DFT results

[r2SCAN+U] NiO6TeZr [P-31c], T/K = 600: wavenumber below which modes carry 50% of the heat in a polycrystal with 100 nm grains = 79 cm^-1, wavenumber below which modes carry 90% of the heat in a polycrystal with 100 nm grains = 331 cm^-1
[r2SCAN+U] Mg2NiO3 [Immm], T/K = 300: wavenumber below which modes carry 50% of the heat in a polycrystal with 100 nm grains = 174 cm^-1, wavenumber below which modes carry 90% of the heat in a polycrystal with 100 nm grains = 400 cm^-1
[r²SCAN] SrCaLaSbO6 [Pc], at 300 K: wavenumber below which modes carry 50% of the heat in a polycrystal with 100 nm grains = 62 cm^-1, wavenumber below which modes carry 90% of the heat in a polycrystal with 100 nm grains = 162 cm^-1
[r²SCAN] GaMg2N4Ta [Pmn2_1], T/K = 600: wavenumber below which modes carry 50% of the heat in a polycrystal with 100 nm grains = 98 cm^-1, wavenumber below which modes carry 90% of the heat in a polycrystal with 100 nm grains = 261 cm^-1
[r²SCAN] In3Ir [Pnma], T/K = 600: wavenumber below which modes carry 50% of the heat in a polycrystal with 100 nm grains = 42 cm^-1, wavenumber below which modes carry 90% of the heat in a polycrystal with 100 nm grains = 105 cm^-1
[r²SCAN] CaHfLa2O6 [P2_1/c], T/K = 300: wavenumber below which modes carry 50% of the heat in a polycrystal with 100 nm grains = 54 cm^-1, wavenumber below which modes carry 90% of the heat in a polycrystal with 100 nm grains = 261 cm^-1
[r²SCAN] CaK4Np3O12 [Im-3m], T/K = 300: wavenumber below which modes carry 50% of the heat in a polycrystal with 100 nm grains = 80 cm^-1, wavenumber below which modes carry 90% of the heat in a polycrystal with 100 nm grains = 415 cm^-1
[r2SCAN+rVV10] ordered CdGe0.5Si0.5As2 [I-4], T/K = 600: wavenumber below which modes carry 50% of the heat in a polycrystal with 100 nm grains = 43 cm^-1, wavenumber below which modes carry 90% of the heat in a polycrystal with 100 nm grains = 117 cm^-1